Simulation summary

According to r2SCAN molecular dynamics, the recoil ejection of SiCl3 from the surface of Si(111) with an on-top H monolayer (one per top Si) plus an additional 5.2 HCl per nm² (SiCl₃ with 1 Si-Si bond to the surface given 6.102 eV of translational energy straight out along the normal, its Si starting 1.72 Å under the highest atom, single run in a 1.15 nm² cell at 0 K) has a kinetic energy of SiCl₃ along the surface normal at t = 185.59 fs of 0.56 eV.